crystal & symmetry & system & method & surface formation energy [J m⁻²] \\
\hline
Nb$_{5}$B$_{8}$S$_{2}$ & P$\bar{3}$m1, No. 164 & (0001) surface plane & r2SCAN & 0.0 \\
Sr$_{2}$Ir & P$\bar{3}$m1, No. 164 & (0001) surface plane & PBE & 0.1 \\
κ-Co3AlC & Pm-3m & (310) surface & r2SCAN & 2.3 \\
UTiO$_{5}$ & P222$_{1}$, No. 17 & (001) surface plane, alternative slab cut & r2SCAN+rVV10 & 0.9 \\